Simulation summary

Q: What does AM05 give for V₂Al₃Zn₃ (C222, #21) (remark: doubtful: it includes the strain energy of another functional's geometry)?
A: The VAl₃–VZn₃ mixing energy (I4/mmm endmembers as reference) is -1.485 meV/atom.

Q: What does AM05 give for V₂Al₅Zn (Cmmm, #65) (remark: doubtful: it includes the strain energy of another functional's geometry)?
A: The VAl₃–VZn₃ mixing energy (I4/mmm endmembers as reference) is -15.96 meV/atom.

Task: estimate the PBEsol result for V2AlZn5 (C222) (remark: doubtful: the cell and its end members may not have kept one structure).
Answer: VAl₃–VZn₃ mixing energy (I4/mmm endmembers as reference) 23.50 meV/atom